First-principles data

Task: estimate the B3LYP-D4/C-PCM result for the first transition state in the aqueous cleavage of the Si-N bond of Si(OH)F2-NHSiH3 (a cluster model of silicon nitride) by F⁻ with NH4⁺ (3 further explicit waters, etchant at 1 mol/L, its parts already together, associative path; at this point: Si-F forms).
Answer: interatomic distance r(Si-N) for the bond to the departing group 1.697 Å, magnitude of the imaginary frequency ν‡ 98 cm^-1, internuclear distance of the nascent Si–F bond 2.394 Å and angle between the forming bond and the leaving-group bond 79 deg

Q: What does ωB97M-V/SMD//B3LYP-D4 with 12 explicit outer waters give for the aqueous equilibrium [Hg(CH3N5)(OH)(H2O)2]⁺ + CH2N5⁻ ⇌ [Hg(CH2N5)2(H2O)3] (ligand, in any protonation state: 5-aminotetrazolate) (remark: this method missed its lab check; the method's mean absolute error on like measurements is 2.5 log units)?
A: The log10 of the complex formation constant at 25 °C is 9.8 and the standard-state reaction Gibbs free energy (25 °C) is -56.1 kJ mol⁻¹.

Q: What does rev-vdW-DF2 give for CHCC(O)CHCHCC adsorbed on Rh(100)?
A: The smallest bond length between C of the adsorbate and Rh of the surface is 1.97 Å, the largest C-C bond length inside the adsorbate is 1.52 Å and the r(C–O) within the adsorbate is 1.23 Å.

Task: estimate the B3LYP-D4/C-PCM result for the transition state in the aqueous cleavage of the Al-N bond of Al(OH)2(H2O)-NHAl(OH)2(H2O) (a cluster model of AlN) by HCl (3 further explicit waters, etchant at 1 mol/L, its parts already together, direct path with no adduct; at this point: Al-Cl forms and Al-N breaks).
Answer: interatomic distance r(Al-N) for the bond to the departing group 3.108 Å, magnitude of the imaginary frequency ν‡ 102 cm^-1, internuclear distance of the nascent Al–Cl bond 2.233 Å and angle between the forming bond and the leaving-group bond 176 deg

Q: What does HISS give for N-decorated O vacancy near the interface of amorphous ZrO2 on amorphous SiO2 (z = 1.2 Å into amorphous ZrO2, with z = 0 at interface 1) (remark: one site in one model; the defect moves or rebonds away from this site; a lower structure may be missing; includes a wider rearrangement of the stack; an unsure charge correction; not checked against measurements)?
A: The energy of reaction for passivation, atoms referenced to N2 molecules, Fermi energy at midgap of a-ZrO2 (negative = exothermic) is 2.70 eV and the ΔE_pass for NH3 → passivated defect + 3/2 H2, EF at midgap of a-ZrO2 (negative = exothermic) is 3.92 eV.

Task: estimate the harmonic transition-state theory on optB88-vdW//rev-vdW-DF2 result for the reaction NiCp(NO)* → Ni(cyclo[CCHCHCHCH])(NO)* + H* on Ni-terminated δ-Ni2Si(100) (axes b < a < c) precovered with 7.6 H per nm² (periodic surface cell of 1.05 square nanometres) (remark: the same calculation in rev-vdW-DF2 missed its lab check on clean surfaces' barriers; the layer rearranges into a higher form than its reference, and a lower one may exist; the barrier may be too high, as the path starts above the reactants' lowest state; may be too fast, as any rise to the separated fragments isn't counted).
Answer: log10(k1/s⁻¹), forward step, T = 200 °C -3.7, log10(k1/s⁻¹), forward step, T = 300 °C -0.6 and log10(k1/s⁻¹), forward step, T = 400 °C 1.5

Q: What does DFT (r2SCAN) give for the 11 O atoms (those within 4 Å of the defect) at an O vacancy holding one H (charge -1; as H on metal; the missing O was bonded to 2 Ga and 1 Zn; nearest metals Ga at 1.7 Å, Ga at 2.0 Å, Zn at 2.2 Å, Ga at 3.6 Å and Ga at 3.6 Å) in amorphous gallium-zinc oxide (1:1 Ga:Zn) (remark: not checked against measurements; a learned potential made the glass; metals trap two of the electrons; without the cell's charged background, about 0.2 eV higher per unit of positive charge)?
A: The mean O 1s binding energy shift in the initial-state approximation, relative to the same atoms without the defect is -0.13 eV.

Task: estimate the HSE06 ΔSCF on r2SCAN+rVV10 geometries result for a Sb atom (in ClSb; bonded to Cl, and to 2 O of the surface) of the adsorbed product of the step O-H* + O-SbCl2* → (O)2SbCl* + HCl (earlier: SbCl3 binds at O-H and loses Cl as HCl) on a-SiO2 functionalized with OH at 4.1 groups/nm² (surface coverage 0.69 nm⁻²) (remark: its lab check passed, but had no case like this; one small patch, and a learned potential made the glass; the surface is metastable, as it has a lower form; its calibration, in a metal, may not carry over; the product may have lower forms; less sure, as electrons probably drifted into a level that the hole pulls down).
Answer: Sb 3d5/2 BE (vs. E_vac of the adsorbate-free surface, one-point calibration to experiment) 537.12 eV

Q: What does hybrid DFT (HSE06) give for interstitial carbon near the 4H-SiC(11-20)/SiO2 interface (d = 0.7 Å into 4H-SiC (interface 2), q = +2: 1 C + 3 Si bonded, q = -2: 1 C + 3 Si bonded) (remark: one site in one model; not converged with the cell's size; its depth differs with its charge; this method missed its lab check)?
A: The vertical +2 → +1 trap level referenced to the VBM of 4H-SiC is 1.05 eV, the Franck-Condon shift in the final state of the +2 → +1 charge transition is 0.78 eV and the mass-weighted atomic displacement on charge capture or emission, ΔQ (+2/+1) is 1.8 amu^½ Å.

Task: estimate the hybrid DFT (HSE06) result for a V_N-As_N pair in GaN (N↑ − N↓ equivalent to 0 μB at q = +3 and 1 μB at q = +2, higher-lying local minimum at q = +2) (remark: one charge is never the lowest (negative U)).
Answer: mass-weighted structural difference ΔQ = (Σ mi ΔR_i²)^½ between charge states +3 and +2 4.20 amu^½ Å and largest single-atom relaxation between charge states +3 and +2 0.29 Å

Task: estimate the PBEsol at r2SCAN's lattice result for an O_i-Ti_In pair in bixbyite In2O3 (charge +1, C1 symmetry, local vibrational mode: the only one, mainly a stretch of O-O) (remark: its lab check passed, but had no case like this).
Answer: harmonic wavenumber 918 cm^-1

Task: estimate the LAK on r2SCAN geometries result for an O atom (bonded to 4 Zn at 1.96 to 2.05 Å) (the higher in coupling of 2 such) in amorphous gallium-zinc oxide (1:5 Ga:Zn) (quenched sample no. 6, free of defects) (remark: such values missed their lab check; a learned potential made the glass).
Answer: ¹⁷O quadrupolar coupling constant C_Q -1.91 MHz

Q: What does hybrid DFT (HSE06) give for a V_O-Sc_Hf pair in HfO4Zr in Pc, #7 (polar orthorhombic phase, Hf and Zr in alternate (001) planes, charge +2, spin 1/2, on the O site with 2 Hf and 1 Zr at a mean 2.11 Å, about C1 symmetry, nucleus: O with 2 Zr at 2.02 to 2.30 Å and 1 Hf at 2.11 Å, 2.54 Å from the atom with the most spin) (remark: the sign means little, as η is near 1)?
A: The e²qQ/h for ¹⁷O is 2.13 MHz and the quadrupolar asymmetry parameter ηQ is 0.95.

Q: What does binary-encounter-Bethe (BEB) theory on G0W0 levels//ωB97X-D3(BJ) give for gaseous Co(O2CH) (name: (formato)cobalt) (remark: not checked against measurements)?
A: The maximum total electron-impact ionization cross section is 10.1 Å² and the electron energy at the ionization cross section maximum is 98 eV.

Task: estimate the hybrid DFT (HSE06) result for an O vacancy with added F near the interface of amorphous HfO2 on amorphous InGa3Zn2O8 (2.5 Å into the amorphous InGa3Zn2O8 from interface 1) (remark: one site in one model; includes a wider rearrangement of the stack; a lower structure may be missing; not checked against measurements).
Answer: E_bind (> 0 if bound) relative to interstitial F 5.4 Å into amorphous InGa3Zn2O8, EF at VBM (a-InGa3Zn2O8) 1.70 eV and binding energy of F relative to interstitial F at 5.4 Å into the amorphous InGa3Zn2O8, positive for bound, EF at the a-InGa3Zn2O8 midgap 1.70 eV

Q: What does RPBE//r2SCAN+rVV10 give for the reaction W(CO)6 → W(CO)5* + CO* (dissociative adsorption) on bare TiN(100) surface (1.16 nm² simulation cell) (remark: r2SCAN+rVV10 missed its lab check on barriers; a higher saddle may lie on the way; its electronic state is in doubt; the saddle covers only a later part of the step; the saddle covers only part of the step; the saddle may be that of another motion)?
A: The energy barrier of the reverse step is 0.51 eV.

Task: estimate the r2SCAN + T-matrix and Boltzmann transport result for Y_Si in zinc-blende CSi (neutral charge state, 1 unpaired electron, defect concentration 1 × 10²⁰ cm⁻³) (remark: this method missed its lab check; leaves out scattering by the defect's spin or reorientation; may not be converged in the phonon mesh).
Answer: lattice thermal conductivity (T = 300 K, boundary mean free path Λb = 20 nm) 29.7 W m-1 K-1, lattice thermal conductivity (T = 300 K, boundary mean free path Λb = 100 nm) 62.8 W m-1 K-1 and lattice thermal conductivity (T = 300 K, boundary mean free path Λb = 1000 nm) 95.1 W m-1 K-1

Q: What does DFT (r2SCAN) give for Mo_Zn in OZn (defect charge +3, spin magnetic moment 1 μB)?
A: The on-site IFC of Mo (softest axis) is 24.2 eV/Å², the intermediate principal on-site spring constant k_mid of molybdenum is 24.7 eV/Å² and the largest eigenvalue of the on-site force-constant matrix of Mo is 47.4 eV/Å².

Q: What does r2SCAN+rVV10 give for the etch step (*N)2SiF2 + ClF3(g) → (*N)SiF3 + *N(ClF2) (ClF3 breaking the Si-N back bond; once the site has reacted with 1 HF) on amorphous Si3N4 with 4.3 F and 4.3 NH per nm² (at the Si that starts bonded to F at 1.58, F at 1.58, N at 1.72 and N at 1.74 Å, whose 1.72 Å bond breaks, 1.16 nm² cell) (remark: its edge-sharing tetrahedra may be unusually reactive; one patch of a glass that a learned potential made; one site of one small amorphous model; the surface is metastable, as it has a lower form)?
A: The ZPE(product) − ZPE(separated reactants) is 0.04 eV.

Task: estimate the harmonic transition-state theory on RPBE//rev-vdW-DF2 result for HI + O → OH + I, all adsorbed, on Si-terminated HfSi(210) (axes b < c < a).
Answer: log10 of the forward rate constant in s⁻¹ at 200 °C, per site at unit coverages 9.2, log10 of the forward rate constant in s⁻¹ at 300 °C, per site at unit coverages 9.9, log10 of the forward rate constant in s⁻¹ at 400 °C, per site at unit coverages 10.3 and log10(k_rev/s⁻¹) at 300 °C, per site at unit coverages 2.4

Task: estimate the HSE06 + transition-state theory with a kT/h prefactor result for an O vacancy near the interface of Al-doped HfO2/SiO2 on Si(001) (0.8 Å into the amorphous SiO2 from interface 2, the first interface of SiO2 with HfO2, total charge 0, reaction: Si-Si + a free H atom → Si• + H-Si, or a bridge of H) (remark: one path at one site in one model; may include a change elsewhere in the stack; not checked against measurements).
Answer: log10 of the backward rate constant in s⁻¹, including ZPE correction, at 125 °C 3.3 and log10 of the backward rate constant in s⁻¹, including ZPE correction, at 400 °C 7.4

Q: What does HISS give for a V_Al-S_N pair in AlN (total magnetic moment 3 μB for q = +1 and 2 μB for q = 0) (remark: the spin is unsure; such values missed their lab check)?
A: The FWHM at 0 K of the luminescence from electron capture by a centre of charge +1 is 0.59 eV and the luminescence band width at 0 K for capture of a hole by the defect with charge 0 is 0.61 eV.

Q: What does LC-ωPBE-D3(BJ)/SMD//B3LYP-D4 give for the aqueous cleavage of the Ge-Ge bond of GeH-Ge at a corner of a ten-atom cage cut from germanium and capped with H, as on a (111) face (a cluster model of germanium) by F⁻ (3 additional explicit water molecules, 1 M etchant, direct pathway without an adduct, not the lowest path found) (remark: this method missed its lab check; rough, as a constrained structure stands in for a saddle; ωB97M-V's barriers for Ge and SiGe are far above those from measured etch rates)?
A: The activation free energy at 25 °C (largest rise from the reactants or any earlier minimum) is 182.3 kJ mol⁻¹.

Task: estimate the LDA on r2SCAN+rVV10 geometries result for the Rh(111)/Pca2_1-Hf0.5Zr0.5O2(111)/Rh(111) junction in short circuit (6 cation planes thick, ordered alloy, fcc Rh strained to fit the film, abrupt single-domain model, polarization counted from cubic fluorite, with 1/2 O added for each outermost cation at its top interface, at the bottom electrode) (remark: the same calculation in r2SCAN+rVV10 missed its lab check; includes any change in the interface's bonding).
Answer: change in electron barrier height on polarisation reversal (pointing away from the electrode minus towards it) -0.02 eV

Task: estimate the DFT (LDA) result for wurtzite GaN with Zn on 16.7% of the cation sites and Ti on 16.7% of the cation sites ((0001) film at +2% biaxial strain, one quasi-random Ga32Zn8Ti8N48 cell, uniform polarization reversal through the layered hexagonal structure) (remark: the same calculation in r2SCAN+rVV10 missed its lab check; real films switch at far lower fields).
Answer: intrinsic Ec from the steepest slope of the path (forward) 24.6 MV/cm and homogeneous-switching coercive field from the path's steepest slope, backward 24.3 MV/cm

Task: estimate the DFT (LDA) result for ZrSSe over ZrS2 (S, Zr and Se planes from the bottom up) under AbC AcB-to-AbC BaC sliding (stacking listed bottom to top, anions in uppercase, layers strained to a common in-plane lattice constant) (remark: not checked against measurements; the LDA lacks long-range dispersion).
Answer: interlayer binding energy density in AbC BaC stacking 10.83 meV/Å²

Task: estimate the LC-ωPBE-D3(BJ)/SMD//B3LYP-D4 result for the aqueous cleavage of the Si-N bond of SiCl(OH)2-NHSiH3 (a cluster model of nitride with leftover Cl) by OH⁻ with N(CH3)4⁺ (explicit solvation by 3 extra waters, 1 molar etchant in preassociated form, associative channel) (remark: this method missed its lab check).
Answer: relative Gibbs energy of the pre-reactive complex (25 °C, separated reactants as zero) -31.9 kJ mol⁻¹, free energy of TS1 (Si–O formation with H transfer) relative to the isolated reactants at 25 °C 29.0 kJ mol⁻¹, ΔG for forming the first intermediate, an adduct, from the separate reactants at 25 °C -27.6 kJ mol⁻¹, free energy of the hydrogen-transfer transition state TS2 with respect to the isolated reactants at 25 °C 36.1 kJ mol⁻¹, second-intermediate free energy referenced to the free reactants (adduct, 25 °C) 11.3 kJ mol⁻¹ and Gibbs free energy of TS3 (Si-N bond cleavage) relative to the separated reactants at 25 °C 18.3 kJ mol⁻¹

Task: estimate the DFT (r2SCAN) result for a Zn atom (bonded to 4 O; 2.74 Å from the defect) at interstitial H (charge -1; as H on metal; nearest metals In at 1.8 Å, In at 2.0 Å, Zn at 2.4 Å, Zn at 2.7 Å and In at 3.2 Å) in amorphous In-Ga-Zn oxide (In:Ga:Zn = 2:1:2) (remark: such values missed their lab check; a learned potential made the glass; usually not the lowest form at this charge).
Answer: ⁶⁷Zn quadrupole coupling constant (C_Q) -21.9 MHz and ηQ 0.74

Task: estimate the hybrid DFT (HSE06) result for an Y_Al-Cl_O pair in alpha-Al2O3 (charge 0, spin 1/2, about C1 symmetry, nucleus: Y with 8 O at 2.09 to 3.07 Å and 1 Cl at 2.44 Å, part of the defect and with the most spin) (remark: hardly checked against measurements for such a metal; this charge is never the stable one; the orbital term is left out, and may be large; the isotropic part lacks core polarization).
Answer: ⁸⁹Y HFC principal value (smallest in magnitude) 3.05 MHz, ⁸⁹Y principal hyperfine coupling constant (intermediate in magnitude) -4.86 MHz and ⁸⁹Y principal hyperfine coupling constant (largest in magnitude) 16.0 MHz

Task: estimate the RPBE//rev-vdW-DF2 result for the elementary step COOH* → CO* + OH* over Al/Cu-terminated η2-CuAl(001) with lattice axes ordered b < c < a.
Answer: reaction barrier measured from the adsorbed reactant 0.79 eV

Q: What does binary-encounter-Bethe (BEB) theory on G0W0 levels//ωB97X-D3(BJ) give for gaseous SnH(NH2) (name: amidohydridotin) (remark: not checked against measurements)?
A: The electron-impact TICS at 70 eV is 7.93 Å², the electron-impact TICS at 100 eV is 7.35 Å², the electron-impact TICS at 200 eV is 5.47 Å², the electron-impact TICS at 500 eV is 3.06 Å² and the electron-impact TICS at 1000 eV is 1.82 Å².

Task: estimate the HISS result for V_O near the interface of SiO2 on Si0.75Ge0.25(001), Si0.75Ge0.25 lattice-matched in plane to Si (5.7 Å into the amorphous SiO2 from interface 1, total charge 0, reaction: Si-Si + HF → Si-F + H-Si) (remark: one path at one site in one model; an end point may not be fully relaxed; not checked against measurements).
Answer: ETS relative to neutral site + HF(g) 1.46 eV and energy of the final state with respect to the neutral site plus free HF -2.89 eV